vdW-DF-cx gives a (10-11) film of CoPt4 (about 7 Å thick ({733} on the underlying cubic axes)) a density of states within about 0.2 eV of the Fermi level of 1.533 states/eV per atom, a spin polarisation near the Fermi level of -16.93 % and a largest spin moment on one atom of 1.954 μB.
LDA gives the (100) surface plane of B11 AuTi (9.9 Å film) a density of states within about 0.2 eV of the Fermi level of 0.950 states/eV per atom.
optB88-vdW predicts that the (101) surface plane of RhRuZr4 in P4/mmm, tetragonal (15.6 Å film) has a density of states within about 0.2 eV of the Fermi level of 0.860 states/eV per atom.
r²SCAN predicts that InLaMgSr in P4mm, tetragonal has a density of states within about 0.2 eV of the Fermi level of 0.702 states/eV per atom and a mean Fermi velocity of 3.275 10⁵ m/s.
WC predicts that the (100) surface of paramontroseite VO2 in Pnma (18.5 Å film) has a density of states within about 0.2 eV of the Fermi level of 0.402 states/eV per atom, a spin polarisation near the Fermi level of 99.73 % and a largest spin moment on one atom of 1.106 μB.
r2SCAN+rVV10 gives the (10-11) surface plane of Fe7V6 in R-3m, rhombohedral (7.8 Å film) (remark: doubtful) a density of states within about 0.2 eV of the Fermi level of 0.811 states/eV per atom, a spin polarisation near the Fermi level of -6.26 % and a largest spin moment on one atom of 3.221 μB.
r²SCAN gives a slab cut parallel to the (010) plane of AgPt5Ca6 (about 7 Å thick ({110} on the underlying cubic axes)) (remark: doubtful) a density of states within about 0.2 eV of the Fermi level of 0.250 states/eV per atom.
HSE06 gives the (001) surface plane of Ga3ZnLa in P21/m, monoclinic (17.1 Å film) a density of states within about 0.2 eV of the Fermi level of 0.296 states/eV per atom.
r2SCAN+SOC predicts that the (110) surface plane of Pt3RuY4 in P4/mmm, tetragonal (7.3 Å film) (remark: doubtful) has a density of states within about 0.2 eV of the Fermi level of 0.739 states/eV per atom.
LDA (VWN) predicts that an isolated sheet of PtCoSe4 in P2/m, monoclinic (3 layers) has a density of states within about 0.2 eV of the Fermi level of 0.572 states/eV per atom.
PBEsol gives a slab cut parallel to the (110) plane of Al5Ni (about 8 Å thick) a density of states within about 0.2 eV of the Fermi level of 0.454 states/eV per atom.
r²SCAN predicts that the (001) surface plane of Cu2V3 in I4/mmm, tetragonal (6.9 Å film) has a density of states within about 0.2 eV of the Fermi level of 1.202 states/eV per atom.